First-principles data

r2SCAN on r2SCAN+rVV10 geometries predicts that a freestanding (100)-oriented film of TiO2 in the α-PbO2 structure (Pbcn, 6 cation layers thick) (Miller indices referred to a 4.5 × 5.5 × 4.9 Å cell, clean surface) (remark: not checked against measurements; these methods wrongly put other TiO2 phases below rutile) has an energy relative to the bulk rutile (P42/mnm) phase of 393.4 meV per cation and an energy of the crystal that it was cut from relative to the bulk rutile (P42/mnm) phase of -19.5 meV per cation.